Simulation summary

NiCu2Al3 [#42] by GGA-PBEsol => E_form -0.16 eV per atom